## amorphous multicomponent oxide with In, Ga and Zn cations in a mole ratio of 5:1:6, O atom (bonded to 1 Ga and 3 Zn at 1.91 to 2.05 Å), defect-free, melt-quenched sample 7
DFT-r2SCAN results
remark: such values missed their lab check; a learned potential made the glass
C_Q (e²qQ/h) of ¹⁷O: 2.57 MHz
quadrupole asymmetry parameter η: 0.64

## anatase (TiO$_2$), Mn-on-Ti substitution (MnTi), charge +1, spin 2, about Cs symmetry, nucleus: O with 3 Ti at 1.92 to 2.00 Å, 4.27 Å from the atom with the most spin, mean of 2 alike
r2SCAN on HSE06 geometries results
remark: a lower, rearranged state exists; a state with opposed spins is lower; the ground state is unsure
nuclear quadrupole coupling constant of ¹⁷O: -0.98 MHz
site spin magnetisation (Voronoi-cell integration): 0.045 electrons

## amorphous ZrF4, reaction Zr* + 4 F* + 2 pyridine(g) → Zr vacancy + ZrF4(py)2(g) (py = pyridine) at a top Zr atom (originally bonded to 6 F), 1.39 nm² cell
RPBE//r2SCAN+rVV10 results
remark: not checked against measurements; one site of one small amorphous model
net reaction energy per atom removed: 0.26 eV

## α-cristobalite SiO2(101) with 4.9 single silanols per nm², band of the bend of OH bonded to Hf (the higher in wavenumber of 2 such; one mode per cell) at the reacting site after the step Hf-O-H* + SiMe3(NMe2) → Hf-O-SiMe3* + HNMe2 (earlier: HfCl4 binds at O-H and loses Cl as HCl, then H2O replaces the grafted group's Cl with OH, releasing HCl (three times)), 1.6 nm² cell
DFT-PBEsol results
remark: such values missed their lab check in r2SCAN+rVV10; another conformer than in r2SCAN+rVV10; the product may have lower forms; less sure, as it couples to atoms that were held
harm. freq.: 732 cm^-1

## trigonal Ni$_2$Al$_3$ (space group P$\bar{3}$m1, #164), Zr diffusion via vacancies, on the Ni sublattice, in a pair with one Ni vacancy
DFT-r2SCAN results
remark: this method missed its lab check; an upper bound
extrinsic diffusion activation energy (fixed vacancy concentration): 2.08 eV

## single nickel adatom at an A-type step, with its square microfacet, on Re(0001)
r2SCAN+rVV10 results
remark: this method missed its lab check on metal adatoms
adsorption energy of the adatom attached to the step from the lower terrace, free-atom reference (negative = bound): -5.316 eV

## amorphous In-Ga-Zn oxide (In:Ga:Zn = 2:3:1), In atom (neighbours O at 2.08, 2.10, 2.13, 2.19 and 2.31 Å; nearest metal Ga at 3.03 Å; 5.51 Å from the defect) at an O vacancy holding one H (charge 0; as H on metal; the missing O was bonded to 1 In and 2 Ga; nearest metals Ga at 1.8 Å, Ga at 2.0 Å, In at 2.5 Å, In at 2.6 Å and Ga at 3.5 Å)
LAK on r2SCAN geometries results
remark: a learned potential made the glass; it may ionize in a larger cell; this form is never the stable one in HSE06
N$_s$↑ − N$_s$↓ in the atom's PAW sphere: 0.011 electrons
p-orbital spin population in the atom's PAW sphere: 0.002 electrons
n$_d$↑ − n$_d$↓ in the atom's PAW sphere: 0.000 electrons

## unfunctionalized AlN(10$\bar{1}$0), ordered monolayer of the carboxylic acid C5H10O2 (R-COOH → RCOO* + H*, R = butyl, H* on a surface anion), molecular coverage 3.24 nm⁻², 1 per periodic cell
r2SCAN+rVV10 on rev-vdW-DF2 geometries results
remark: this kind of calculation missed its lab check; such changes were mostly too negative
WF shift vs. uncoated substrate (flat-band vacuum-level step): -1.50 eV

## polar orthorhombic (Pca21) ZrO2 with Y on 3.12% of the cation sites and Cl on 1.56% of the anion sites, stress-free, one quasi-random Zr31YO63Cl cell, uniform polarization reversal with the polar and spacer layers swapping roles
HSE06 on r2SCAN+rVV10 geometries results
remark: the band's highest image may be no saddle; another path to the same state is lower
calculated energy band gap (at the transition state): 5.85 eV

## C dangling bond back-bonded to three Si atoms near the interface of SiO$_2$ on the polar faces of 4H-SiC (model 3), 0.7 Å into the 4H-SiC from interface 2, the C face, (000-1), of 4H-SiC against SiO2, total charge +1, reaction: C-H → bare C + H in a nearby bond
HISS + transition-state theory with a kT/h prefactor results
remark: one path at one site in one model; the bonds that change differ from those named; the same calculation in HSE06 missed its lab check
decadic logarithm of the forward rate constant in 1/s, corrected for zero-point energy, at 125 °C: -24.8
decadic logarithm of the forward rate constant in 1/s, corrected for zero-point energy, at 400 °C: -9.2

## gaseous GeF4(thf), name: tetrafluoro(tetrahydrofuran)germanium
binary-encounter-Bethe (BEB) theory on G0W0 levels//ωB97X-D3(BJ) results
remark: not checked against measurements
electron-impact TICS at 12 eV: 0.0133 Å²
electron-impact TICS at 15 eV: 0.571 Å²
electron-impact TICS at 20 eV: 3.74 Å²
electron-impact TICS at 30 eV: 9.80 Å²
electron-impact TICS at 50 eV: 15.9 Å²
electron-impact TICS at 70 eV: 18.0 Å²

## triclinic Ge$_4$SeS$_3$ (space group P$\bar{1}$, #2), C-on-Ge substitution (CGe), at the 2i position of the ordered alloy, a site surrounded by 2 S and 1 Se atoms at 2.47 Å on average
DD-RSH-CAM results
remark: a charge may not be stable
(-1/-2) charge transition level above the VBM: 1.32 eV
(-1/-2) charge transition level below the CBM: 0.25 eV

## hydroxylated monoclinic HfO2(-111), with 2.3 terminal OH and 2.3 bridging OH per nm², C atom (in C8H10O2Ru; bonded to 2 H, C and Ru; one of 2 alike) of the adsorbed product of the step Ru(dmbd)(CO)3 → Ru(dmbd)(CO)2* + CO (dmbd = 2,3-dimethylbutadiene), coverage 0.76 per nm²
r2SCAN+rVV10 results
remark: the product may have lower forms
bond distance R(C–H): 1.09 Å
carbon–carbon bond length: 1.44 Å
bond distance R(C–Ru): 2.22 Å
perpendicular height above the outermost heavy atom of the adsorbate-free substrate: 1.5 Å

## Ag/Co(0001) (single adatom, 3% biaxial tensile strain)
RPBE results
remark: the same calculation in r2SCAN+rVV10 missed its lab check on metal adatoms
E$_{ad}$, free-atom reference (negative for exothermic adsorption): -1.968 eV

## ligand dissociation step Rh(acac)(CO)$_2$(ad) → acac(ad) + Rh(CO)$_2$(ad) on the (100) facet of Rh, acac: acetylacetonate
harmonic transition-state theory on optB88-vdW//rev-vdW-DF2 results
remark: the same calculation in rev-vdW-DF2 missed its lab check on barriers
log10(k$_1$/s⁻¹), forward step, T = 200 °C: 3.7
log10(k$_1$/s⁻¹), forward step, T = 300 °C: 5.5
log10(k$_1$/s⁻¹), forward step, T = 400 °C: 6.8
common logarithm of the rate constant of the back reaction in s⁻¹ per site, at 300 °C and unit coverages: 5.9
log10 of the reactive sticking coefficient at 300 °C: 0.0

## amorphous In-Ga-Zn oxide (In:Ga:Zn = 3:2:1), In atom (bonded to 6 O; 3.41 Å from the defect) at interstitial H (charge +1; as a hydroxyl; nearest metals Ga at 2.4 Å, In at 2.6 Å, Ga at 2.7 Å, Ga at 3.1 Å and Ga at 3.2 Å)
DFT-r2SCAN results
remark: not checked against measurements; a learned potential made the glass; includes a lasting rearrangement of the glass; without the cell's charged background, about 0.2 eV higher per unit of positive charge; with the core hole its sign may differ
initial-state chemical shift of the In 1s binding energy from its mean in the defect-free film: 0.11 eV
defect-induced initial-state shift in the In 1s binding energy of the same atom: 0.14 eV